First-principles data

Calculations on ScTe₃ (Cmcm, orthorhombic) with r2SCAN+rVV10 yield a states at Fermi level with spin-orbit coupling of 0.25 per eV per atom.
Calculations on Mg₂HfAl₅ (I4/mmm, tetragonal) with r²SCAN yield a states at Fermi level with spin-orbit coupling of 0.34 per eV per atom and a cohesive energy with spin-orbit coupling of 3.61 eV/atom.
With r²SCAN, we obtain for Fe2Pt6B (Fm-3m) a states at Fermi level with spin-orbit coupling of 0.32 per eV per atom and a cohesive energy with spin-orbit coupling of 5.37 eV/atom.
Calculations on Ta₂Ga₅ (P4/mbm, tetragonal) with r²SCAN yield a states at Fermi level with spin-orbit coupling of 0.35 per eV per atom.
With r²SCAN, we obtain for HfTiInN (P-3m1, trigonal) a states at Fermi level with spin-orbit coupling of 0.41 per eV per atom.
With r²SCAN, we obtain for gamma-brass Au₅Cd₈ a states at Fermi level with spin-orbit coupling of 0.14 per eV per atom.
With r²SCAN, we obtain for La2AuGa3 (Pmm2) a states at Fermi level with spin-orbit coupling of 0.64 per eV per atom.
Calculations on YIrH3 (Cmcm) with r²SCAN yield a states at Fermi level with spin-orbit coupling of 0.08 per eV per atom and a cohesive energy with spin-orbit coupling of 4.21 eV/atom.
With r²SCAN, we obtain for Ba3Ag3Au (C2/m) a states at Fermi level with spin-orbit coupling of 0.65 per eV per atom.
With r2SCAN+rVV10, we obtain for K₃Pu₃SbS₈ (R-3m, rhombohedral) a states at Fermi level with spin-orbit coupling of 0.71 per eV per atom.
With r²SCAN, we obtain for LaPd₂Au₁₀ (Fmmm, orthorhombic) a states at Fermi level with spin-orbit coupling of 0.34 per eV per atom.
Calculations on Hf₆CrGa₂ (P-62m, hexagonal) with r²SCAN yield a states at Fermi level with spin-orbit coupling of 0.66 per eV per atom.
With r²SCAN, we obtain for FeIr2 (Cmcm) a states at Fermi level with spin-orbit coupling of 0.83 per eV per atom and a cohesive energy with spin-orbit coupling of 5.89 eV/atom.
With r²SCAN, we obtain for Sc₄AuGa₃ (Pmm2, orthorhombic) a states at Fermi level with spin-orbit coupling of 0.64 per eV per atom.
Calculations on BiMn₂Se₄ (Cmcm, orthorhombic) with r²SCAN yield a states at Fermi level with spin-orbit coupling of 0.30 per eV per atom.
With r2SCAN+rVV10, we obtain for TlReOBr₄ (C2/m, monoclinic) a states at Fermi level with spin-orbit coupling of 0.09 per eV per atom.
With r²SCAN, we obtain for CaRuIrP₂ (I-4m2, tetragonal) a states at Fermi level with spin-orbit coupling of 0.29 per eV per atom and a cohesive energy with spin-orbit coupling of 5.23 eV/atom.
Calculations on Ni2PtGe (Cmcm) with r²SCAN yield a states at Fermi level with spin-orbit coupling of 0.61 per eV per atom.
With r²SCAN, we obtain for TiWGe (Pnma, orthorhombic) a states at Fermi level with spin-orbit coupling of 0.42 per eV per atom.
Calculations on Ca₈Au₂N₃ (C2/m, monoclinic) with r²SCAN yield a states at Fermi level with spin-orbit coupling of 0.31 per eV per atom.
Calculations on Cu₃Te₂ (P4mm, tetragonal) with r²SCAN yield a states at Fermi level with spin-orbit coupling of 0.33 per eV per atom.
Calculations on SrCa₂Sn₄ (C2/c, monoclinic) with r²SCAN yield a states at Fermi level with spin-orbit coupling of 0.20 per eV per atom.
Calculations on Hf₆ZnIn (P4/mmm, tetragonal) with r²SCAN yield a states at Fermi level with spin-orbit coupling of 0.84 per eV per atom.
With r²SCAN, we obtain for La2Pd2Au (P4/mbm) a states at Fermi level with spin-orbit coupling of 0.74 per eV per atom.
Calculations on KPbBi (Imm2, orthorhombic) with r2SCAN+rVV10 yield a states at Fermi level with spin-orbit coupling of 0.18 per eV per atom.
With r2SCAN+rVV10, we obtain for Ba3BiAs (Cmmm) a states at Fermi level with spin-orbit coupling of 0.03 per eV per atom.
With r²SCAN, we obtain for Y4Mg3Bi (R-3m) a states at Fermi level with spin-orbit coupling of 0.70 per eV per atom.
With r²SCAN, we obtain for NaPt₅Ge₂ (Immm, orthorhombic) a states at Fermi level with spin-orbit coupling of 0.32 per eV per atom.
With r²SCAN, we obtain for TaNi5 (F-43m) a states at Fermi level with spin-orbit coupling of 0.69 per eV per atom and a cohesive energy with spin-orbit coupling of 5.26 eV/atom.
Calculations on FrN₄ (P6/mmm, hexagonal) with r2SCAN+rVV10 yield a states at Fermi level with spin-orbit coupling of 0.42 per eV per atom.
Calculations on ordered In₁.₅Ga₀.₅Sn (Cmmm, orthorhombic) with r²SCAN yield a states at Fermi level with spin-orbit coupling of 0.44 per eV per atom.
With r²SCAN, we obtain for Ti₈NiSn₂ (Cm, monoclinic) a states at Fermi level with spin-orbit coupling of 0.48 per eV per atom.